Simulation summary

With DFT-PBE, we obtain for a (100)-oriented surface of C54-TiSi2 (film thickness 8.4 Å) a mean nearest-neighbour distance of 2.486 Å, a film thickness t from the outermost nuclear positions of 7.152 Å and a smallest interatomic separation of 2.418 Å.
Calculations on a sheet of MoReS4 (C2/m) (2 layers) with r2SCAN+D3(BJ) yield a mean nearest-neighbour distance of 2.383 Å, a thickness between the outermost atoms of 9.378 Å and a mean interlayer distance of 6.147 Å.
With DFT-PBEsol, we obtain for the (010) surface of orthorhombic CsPbBr3 (Pnma) (6.8 Å film) a mean nearest-neighbour distance of 2.984 Å, a film thickness t from the outermost nuclear positions of 7.112 Å and a smallest interatomic separation of 2.789 Å.
Calculations on a (111)-oriented surface of cubic Pb3Y (Pm-3m) (film thickness 17.0 Å) with DFT-PBE yield a mean nearest-neighbour distance of 3.324 Å, a film thickness t from the outermost nuclear positions of 14.33 Å and a smallest interatomic separation of 3.218 Å.
With DFT-PBEsol, we obtain for a (001)-oriented surface of monoclinic AgP2 (P21/c) (film thickness 10.7 Å) a mean nearest-neighbour distance of 2.257 Å, a film thickness t from the outermost nuclear positions of 9.592 Å and a smallest interatomic separation of 2.107 Å.
Calculations on a (11-20)-oriented surface of trigonal GaIn2PAs2 (P3m1) (film thickness 4.2 Å) with DFT-PBE yield a mean nearest-neighbour distance of 2.481 Å, a film thickness t from the outermost nuclear positions of 2.889 Å and a smallest interatomic separation of 2.351 Å.
Calculations on a (111)-oriented surface of cubic HgPt3 (Pm-3m) (film thickness 9.2 Å) with DFT-r2SCAN yield a mean nearest-neighbour distance of 2.791 Å, a film thickness t from the outermost nuclear positions of 7.723 Å and a smallest interatomic separation of 2.769 Å.
With DFT-PBEsol, we obtain for a (010)-oriented surface of orthorhombic Mo2Nb (Fmmm) (film thickness 6.8 Å) a mean nearest-neighbour distance of 2.700 Å, a film thickness t from the outermost nuclear positions of 4.601 Å and a smallest interatomic separation of 2.667 Å.
With DFT-PBE, we obtain for a (100)-oriented surface of FeB-type ZrSi (film thickness 3.5 Å) a mean nearest-neighbour distance of 2.565 Å, a film thickness t from the outermost nuclear positions of 2.007 Å and a smallest interatomic separation of 2.473 Å.
With DFT-PBE, we obtain for a (001)-oriented surface of tetragonal NbLaO4 (I41/a) (film thickness 5.9 Å) a mean nearest-neighbour distance of 1.951 Å, a film thickness t from the outermost nuclear positions of 4.682 Å and a smallest interatomic separation of 1.830 Å.
With DFT-PBEsol, we obtain for the (101) surface of theta-Al2Cu (I4/mcm) (3.8 Å film) a mean nearest-neighbour distance of 2.466 Å, a film thickness t from the outermost nuclear positions of 2.316 Å and a smallest interatomic separation of 2.446 Å.
Calculations on a (110)-oriented surface of tetragonal SnZnNiFe (P4mm) (film thickness 8.6 Å) with DFT-PBE yield a mean nearest-neighbour distance of 2.529 Å, a film thickness t from the outermost nuclear positions of 7.322 Å and a smallest interatomic separation of 2.461 Å.
Calculations on an atomically thin sheet of hexagonal NbS2 (P63mc) (layer count 4) with PBE+D3(BJ) yield a mean nearest-neighbour distance of 2.467 Å, a thickness between the outermost atoms of 20.71 Å and a mean interlayer distance of 5.865 Å.
With DFT-PBEsol, we obtain for a (11-20)-oriented surface of rhombohedral Zn5Se2Te3 (R3m) (film thickness 8.4 Å) a mean nearest-neighbour distance of 2.493 Å, a film thickness t from the outermost nuclear positions of 7.026 Å and a smallest interatomic separation of 2.382 Å.
With rev-vdW-DF2, we obtain for an atomically thin sheet of rhombohedral PbSb2Te4 (R-3m) (1-layer-thick film) a mean nearest-neighbour distance of 3.097 Å, a thickness between the outermost atoms of 11.28 Å and a lattice constant a of 4.361 Å.
Calculations on a (110)-oriented surface of tetragonal In (I4/mmm) (film thickness 19.5 Å) with DFT-PBE yield a mean nearest-neighbour distance of 3.360 Å and a film thickness t from the outermost nuclear positions of 17.20 Å.